Computed values

S2 Se2 Ti1 Zr1, sheet; r²SCAN (remark: doubtful: it includes the strain energy of another functional's geometry); energy of mixing from TiSSe and ZrSSe as such sheets: 24.74 meV/atom
Cd3STe2 (P1); HSE06; calculated widest gap near the Fermi level: 1.017 eV; calculated gap between filled and empty levels: 1.017 eV
CsVSe2 (C2/c); HSE06; largest spin moment on one atom: 1.921 μB
Hf1 O6 Sn1 Sr2 (I4/m, tetragonal); PBEsol; mean electron effective mass: 0.38 electron masses